DFT results

Calculations on Fe4Co4PtNi (space group Amm2) (-4.5% [001] uniaxial strain) with PBEsol (remark: doubtful) yield an energy relative to the unstrained cell of 10.01 meV/atom.
Calculations on BaAg2As2 (space group I4/mmm) (+1.6% [001] uniaxial strain) with PET-MAD-S 1.6 (machine-learned potential) yield an energy relative to the unstrained cell of 1.068 meV/atom and a uniaxial stress, positive in tension of 0.942 GPa.
With r2SCAN, we obtain for Fe2PtAl3 (space group P4/mmm) (-1% [100] uniaxial strain) (remark: doubtful: the k-mesh, or the interpolation on it, may be too coarse) an energy relative to the unstrained cell of -0.472 meV/atom and a uniaxial stress, positive in tension of -0.110 GPa.
With r2SCAN, we obtain for K4TlInCl6 (space group C2/m) (+1.5% biaxial strain in the (010) plane, other dimensions held) an energy relative to the unstrained cell of 1.930 meV/atom and a mean in-plane stress, positive in tension of 0.625 GPa.
Calculations on ordered Sr0.5Ca0.5Ti2O5 (space group P1) ((100) biaxial strain, ε = -3%) with rigid-ion Morse (force field) yield an energy relative to the unstrained cell of 18.12 meV/atom and a mean in-plane stress, positive in tension of -7.590 GPa.
With PET-OMat-S (machine-learned potential), we obtain for NbPt3 (space group P21/m) (-3.6% biaxial strain in the (010) plane) an energy relative to the unstrained cell of 55.17 meV/atom and a mean in-plane stress, positive in tension of -14.79 GPa.
Calculations on ScBiO4 (space group Cmmm) ((010) biaxial strain, ε = +1%) with LDA yield an energy relative to the unstrained cell of 3.642 meV/atom and a mean in-plane stress, positive in tension of 4.558 GPa.
With PET-OMat-S (machine-learned potential), we obtain for nickeline (NiAs) (+3% (10-10) biaxial strain, out-of-plane dimension fixed) an energy relative to the unstrained cell of 20.61 meV/atom and a mean in-plane stress, positive in tension of 7.174 GPa.
Calculations on Hg3Zn3Se4Te2 (space group P3m1) ((0001) biaxial strain, ε = +3%) with PBEsol yield an energy relative to the unstrained cell of 12.25 meV/atom and a mean in-plane stress, positive in tension of 2.484 GPa.
With MACE-MPA-0 (machine-learned potential), we obtain for LaLuCu2O5 (space group Cm) (+1.2% [010] uniaxial strain) an energy relative to the unstrained cell of 0.960 meV/atom and a uniaxial stress, positive in tension of 1.959 GPa.
With PET-MAD-S 1.6 (machine-learned potential), we obtain for Ti3Ta2NbGe4 (space group Amm2) ((001) biaxial strain, ε = -2%) an energy relative to the unstrained cell of 11.44 meV/atom and a mean in-plane stress, positive in tension of -5.839 GPa.
With r2SCAN, we obtain for RhSn2 (space group I4/mcm) (+1% biaxial strain in the (001) plane) (remark: doubtful) an energy relative to the unstrained cell of 2.637 meV/atom.
With PET-MAD-S 1.6 (machine-learned potential), we obtain for TiWCSi (space group R3m) ((0001) biaxial strain, ε = +2.4%) an energy relative to the unstrained cell of 14.35 meV/atom and a mean in-plane stress, positive in tension of 7.317 GPa.
With LDA, we obtain for Sr4Te3 (space group R-3m) (-2.4% [1-100] uniaxial strain) (remark: doubtful: this method may have relaxed the cell to another structure than the given one) an energy relative to the unstrained cell of -2.911 meV/atom and a uniaxial stress, positive in tension of -0.418 GPa.
With rVV10, we obtain for Si2H7NS (space group Cc) (+1.5% (001) biaxial strain, out-of-plane dimension fixed) an energy relative to the unstrained cell of 0.660 meV/atom and a mean in-plane stress, positive in tension of 0.461 GPa.
Calculations on orthorhombic antiperovskite Ca3SiO (space group Pnma) ((010) biaxial strain, ε = +0.5%) with PBEsol yield an energy relative to the unstrained cell of 0.344 meV/atom and a mean in-plane stress, positive in tension of 0.689 GPa.
Calculations on a two-dimensional crystal of ZrSiTe (uniaxial Δa/a0 = +3%, with a the shortest lattice vector) with PBEsol (remark: doubtful) yield an energy relative to the unstrained cell of 10.04 meV/atom.
Calculations on Rh2Ni3 (space group Immm) (-0.75% biaxial strain in the (001) plane) with PET-OMat-S (machine-learned potential) yield an energy relative to the unstrained cell of 1.478 meV/atom and a mean in-plane stress, positive in tension of -2.592 GPa.
Calculations on Pd3CoPtNi5 (space group Pm) ((001) biaxial strain, ε = +1.5%) with EAM (force field) yield an energy relative to the unstrained cell of 3.701 meV/atom and a mean in-plane stress, positive in tension of 3.026 GPa.
Calculations on Sr2Ti2Sb2OF2 (space group I4/mmm) (+2.25% biaxial strain in the (001) plane) with PET-OMat-S (machine-learned potential) yield an energy relative to the unstrained cell of 8.667 meV/atom and a mean in-plane stress, positive in tension of 2.433 GPa.
Calculations on In5GaP3Sb3 (space group P3m1) (+1.2% [0001] uniaxial strain) with SG4 yield an energy relative to the unstrained cell of 1.135 meV/atom and a uniaxial stress, positive in tension of 1.056 GPa.
With SevenNet-l3i5+D3(BJ) (machine-learned potential), we obtain for CuNiSbS3 (space group P212121) (-0.5% biaxial strain in the (001) plane) (remark: doubtful: it relaxed to a cell whose proportions differ from the given one's by over 8%) an energy relative to the unstrained cell of 0.186 meV/atom and a mean in-plane stress, positive in tension of -0.331 GPa.
With PBEsol, we obtain for ordered Cs0.5K0.5CuC2 (space group P4/mmm) ((001) biaxial strain, ε = +1%) an energy relative to the unstrained cell of 0.458 meV/atom and a mean in-plane stress, positive in tension of 0.390 GPa.
With HSE06, we obtain for Ta4Pt5Pd (space group P4/mmm) (+4.5% [100] uniaxial strain) (remark: doubtful) an energy relative to the unstrained cell of 31.78 meV/atom.
With CHGNet 0.3.0 (machine-learned potential), we obtain for Y3PdNiCuSi3 (space group P-6) ((0001) biaxial strain, ε = +2.4%) an energy relative to the unstrained cell of 3.783 meV/atom and a mean in-plane stress, positive in tension of 1.254 GPa.
With PET-OMat-S (machine-learned potential), we obtain for Zn7HgSe7Te (space group P3m1) (-1% uniaxial strain along [0001]) an energy relative to the unstrained cell of 0.660 meV/atom and a uniaxial stress, positive in tension of -0.850 GPa.
Calculations on Ag3AuCd2O8 (space group P-1) (-3.6% (010) biaxial strain, out-of-plane dimension fixed) with PET-OMAD-S (machine-learned potential) yield an energy relative to the unstrained cell of 29.23 meV/atom and a mean in-plane stress, positive in tension of -11.63 GPa.
Calculations on CdMnS2 (space group Cm) (-1% biaxial strain in the (100) plane) with MACE-MPA-0 (machine-learned potential) yield an energy relative to the unstrained cell of 1.167 meV/atom and a mean in-plane stress, positive in tension of -0.768 GPa.
With GFN1-xTB (tight binding), we obtain for Sn9Si2C (space group P3m1) (-2.4% uniaxial strain along [1-100], other dimensions held) an energy relative to the unstrained cell of 2.640 meV/atom and a uniaxial stress, positive in tension of -1.162 GPa.
Calculations on Nb3GeO6 (space group P6322) ((0001) biaxial strain, ε = +1.6%) with SevenNet-l3i5 (machine-learned potential) yield an energy relative to the unstrained cell of 6.207 meV/atom and a mean in-plane stress, positive in tension of 4.578 GPa.
With r2SCAN, we obtain for HgGa4As4S (space group R3m) (+2.4% (10-10) biaxial strain, out-of-plane dimension fixed) an energy relative to the unstrained cell of 13.34 meV/atom and a mean in-plane stress, positive in tension of 3.723 GPa.
With SevenNet-0 (machine-learned potential), we obtain for IrGe (space group Pnma) (+1.8% shear strain between [100] and [001]) an energy relative to the unstrained cell of 0.669 meV/atom and a shear stress of 0.763 GPa.